Calculated properties

KPH (space group No. 1) (-3% strain applied along the [100] axis) was studied in DFT-PBEsol, where its maximum first-shell K–neighbour separation r_max equals 2.690 Å and its avg. transverse strain εT equals 0.004 %.